Computed values

r2SCAN meta-GGA run on CrB-type ScSi [Cmcm], -1% uniaxial strain along [010] finished: density of states within about 0.2 eV of the Fermi energy = 0.481 states/eV per atom, Fermi velocity averaged over the Fermi surface = 4.642 10⁵ m/s, elastic strain energy = 1.359 meV/atom, uniaxial stress (tension positive) = -2.464 GPa